Computed values

r2SCAN+rVV10 run on fluorinated (-111) surface of monoclinic ZrO2 with 18.0 F atoms per nm², top Zr atom (originally bonded to 6 F; already out on the surface, 6.4 Å from its lattice site) carrying 3 acac (the surface has 3 F fewer), restructured surface, 1.33 nm² supercell (remark: crowded by its periodic images; the surface has many rebuilt forms, and lower ones may exist; the surface is metastable, as it has a lower form) finished: Bader partial charge on the zirconium atom = 2.79 e, total ligand charge by Bader partitioning = -1.75 e, outward shift of the Zr atom = -0.05 Å, minimum Zr-surface bond length = 2.12 Å, Nb(Zr–surface), remaining = 2